According to HSE06, CHf$_{2}$N$_{2}$Zr in No. 156 has a V/N of 12.0 Å³/atom. At the r2SCAN level, Cu$_{2}$Ga$_{2}$S$_{3}$Te in No. 5 shows a hole effective mass (harmonic mean over directions) of 0.345 m_e, a frequency of the highest optical mode at Γ in the computed cell of 336.0 cm^-1 and a mixing enthalpy with respect to I$\bar{4}$2d CuGaS$_{2}$ and I$\bar{4}$2d CuGaTe$_{2}$ of 41.87 meV per atom. According to HSE06+D3(BJ), Br$_{8}$MgPb$_{2}$Zn in No. 12 has a frequency of the lowest Γ-point optical mode (negative values denote imaginary frequencies) of 29.73 cm^-1. At the PBEsol level, Ag$_{2}$O$_{5}$Sc$_{2}$Se$_{2}$Sr$_{3}$ in No. 139 shows a V/N of 16.6 Å³/atom. At the r2SCAN level, Ba$_{4}$SeTe$_{3}$ in No. 65 shows a V/N of 42.2 Å³/atom. At the HSE06 level, AuMgRbSe$_{2}$ in No. 67 (using the RbMgAuTe$_{2}$ cell parameters) shows a calculated energy gap of 2.68 eV. At the TASK level, AlRhSrZr in No. 216 shows a hole effective mass (harmonic mean over directions) of 0.336 m_e. At the HSE06 level, CoZr$_{5}$ in No. 123 (strained +1.5% in shear between [100] and [001]) shows a calculated energy gap of 0.00 eV. According to HLE17, Ga$_{3}$InSeTe$_{3}$ in No. 156 has a hole effective mass (harmonic mean over directions) of 0.285 m_e. At the HSE12 level, Al$_{2}$Ga$_{3}$N$_{4}$P in No. 160 ((10$\bar{1}$0) biaxial strain, ε$_{∥}$ = +1%, ε$_{⊥}$ = 0) shows a DOS near E$_{F}$ (about ±0.2 eV) of 0.031 states/eV per atom, a strain energy of 3.196 meV per atom and a mean in-plane normal stress in the tension-positive convention of 4.075 GPa. According to r2SCAN, AlLa$_{5}$ in No. 65 has a density of 6.056 g/cm³, a ⟨d$_{NN}$⟩ of 3.485 Å, a lattice parameter a of 4.996 Å, a c of 4.952 Å and a mean bond length between the Al site and its 12 nearest neighbours of 3.539 Å. At the PBEsol level, tetragonal Ga2CuAsS2 in I-4m2, #119 shows a frequency of the highest optical mode at Γ in the computed cell of 344.6 cm^-1.